First-principles data

At the r²SCAN level, Ag6Au (space group R-3m, rhombohedral) (P = 2.5 GPa) shows a lattice constant a of 4.593 Å, a lattice constant c of 19.66 Å, a density of 11.71 g/cm³, a mean distance to the nearest neighbour of 2.801 Å, a shortest distance from Ag to its first shell of neighbours of 2.796 Å and a longest distance from Ag to its first shell of neighbours of 2.822 Å.